Calculated properties

AuCaSiZn$_2$ (I4mm, #107), uniaxial strain ε = -1.2% along [100] | HSE06 hybrid DFT | D(E) averaged from about 0.2 eV below to about 0.2 eV above E$_F$: 0.270 states/eV per atom | strain energy: 0.900 meV per atom | σ (uniaxial, tension positive): -1.366 GPa
O$_4$WY (Cmmm, #65), ε$_{biax}$ = -3% in the (001) plane | BEEF-vdW | D(E) averaged from about 0.2 eV below to about 0.2 eV above E$_F$: 0.434 states/eV per atom | strain energy: 21.43 meV per atom | average in-plane stress (tensile positive): -8.636 GPa
CuHfNi (I4mm, #107) | HSE06 hybrid DFT | D(E) averaged from about 0.2 eV below to about 0.2 eV above E$_F$: 0.282 states/eV per atom | avg. Fermi velocity v$_F$: 6.453 10⁵ m/s
Ta2Nb (I4/mmm) | HSE06 hybrid DFT | D(E) averaged from about 0.2 eV below to about 0.2 eV above E$_F$: 1.093 states/eV per atom | avg. Fermi velocity v$_F$: 6.009 10⁵ m/s
Sb$_2$YZr (R$\bar{3}$m, #166) | TM | D(E) averaged from about 0.2 eV below to about 0.2 eV above E$_F$: 0.521 states/eV per atom | avg. Fermi velocity v$_F$: 4.938 10⁵ m/s
Ir3CuAl4 (P4/mmm), on the lattice of Co3CuAl4 | DFT-LDA | D(E) averaged from about 0.2 eV below to about 0.2 eV above E$_F$: 0.195 states/eV per atom
1T-VSe2 (P-3m1), +3% shear strain between [1-100] and [11-20] | HSE06+D3(BJ) (remark: doubtful: the cells may be in different spin or electronic states, so their differences needn't come from the stated change) | D(E) averaged from about 0.2 eV below to about 0.2 eV above E$_F$: 0.169 states/eV per atom | DOS spin polarization near E$_F$: 39.49 % | maximum local spin moment: 1.433 μB | strain energy: -29.55 meV per atom | shearing stress (τ): -1.804 GPa
L12 Ni3Mn (Pm-3m), on the lattice of Ni3Pd | LDA+SOC | D(E) averaged from about 0.2 eV below to about 0.2 eV above E$_F$: 1.333 states/eV per atom | maximum local spin moment: 3.070 μB | maximum absolute m$_{orb}$ over all atomic sites: 0.022 μB [experimental value: unstrained Ni3Mn (Pm-3m): ordered moment = 3.18 μB (for Mn, ordered alloy, average Mn moment)]
HfMoS$_3$Te (P3m1, #156) | mBEEF | D(E) averaged from about 0.2 eV below to about 0.2 eV above E$_F$: 0.323 states/eV per atom
GaHf$_2$ (I4/mmm, #139), at the lattice parameters of Ti$_2$Ga | N12 | D(E) averaged from about 0.2 eV below to about 0.2 eV above E$_F$: 0.729 states/eV per atom | avg. Fermi velocity v$_F$: 4.267 10⁵ m/s
AlCuGaHf (Pmmm, #47) | HSE06 hybrid DFT | D(E) averaged from about 0.2 eV below to about 0.2 eV above E$_F$: 0.232 states/eV per atom | avg. Fermi velocity v$_F$: 8.832 10⁵ m/s
Nb$_2$PdSi$_2$ (Immm, #71), +1.5% strain along the [100] axis, no transverse cell relaxation | HSE06 hybrid DFT | D(E) averaged from about 0.2 eV below to about 0.2 eV above E$_F$: 0.222 states/eV per atom | strain energy: 3.499 meV per atom | σ (uniaxial, tension positive): 4.887 GPa
Sb$_2$Ta (P4/nmm, #129) | r2SCAN meta-GGA | D(E) averaged from about 0.2 eV below to about 0.2 eV above E$_F$: 0.552 states/eV per atom | intraband plasma frequency ω$_p$ (isotropic average): 3.676 eV | ω$_p$ (basal plane): 4.183 eV | c-axis Drude plasma frequency: 2.354 eV | ρ$_{0λ}$ averaged over transport directions: 18.04 10⁻¹⁶ Ω m² | ab-plane ρ × λ: 15.02 10⁻¹⁶ Ω m²
ordered Sn$_{0.5}$Ge$_{0.4}$Si$_{0.1}$ (Imm2, #44), at 6 GPa | r2SCAN meta-GGA | D(E) averaged from about 0.2 eV below to about 0.2 eV above E$_F$: 0.038 states/eV per atom
zeta′-Au$_5$Sn, uniaxial strain ε = +1.5% along [0001] | r2SCAN meta-GGA | D(E) averaged from about 0.2 eV below to about 0.2 eV above E$_F$: 0.260 states/eV per atom
HfSbTi (I4/mmm, #139) | HSE03 | D(E) averaged from about 0.2 eV below to about 0.2 eV above E$_F$: 0.769 states/eV per atom